Calculated properties

* Nb2WSi2 [P4/mbm, tetragonal]: revTPSS (remark: doubtful: it includes the strain energy of another functional's geometry) enthalpy of formation -0.57 eV per atom
* Tl6Cd2BiSb [Pm, monoclinic]: HSE06 enthalpy of formation 0.04 eV per atom
* Bi2SSeTe [C2/m, monoclinic]: r²SCAN+rVV10 (remark: doubtful: it includes the strain energy of another functional's geometry) enthalpy of formation -0.41 eV per atom
* Ga2AlInSe6 [Cm]: TM (remark: doubtful: it includes the strain energy of another functional's geometry) enthalpy of formation -0.64 eV per atom